Calculations on Pu4YCo3 in I4/mcm, #140 with r2SCAN meta-GGA (remark: doubtful) yield a bulk modulus K of 60 GPa.

With HSE06 hybrid DFT, we obtain for Au2Bi3 in P6_3/mmc, #194 a bulk modulus K of 75 GPa.

Calculations on TaW7 in C2/m, #12 with DFT (PBEsol) yield a bulk modulus K of 309 GPa.

Calculations on Ti2MnIr2PdMg2 in P-4m2, #115 with PET-OMat-S (machine-learned potential) yield a bulk modulus K of 121 GPa.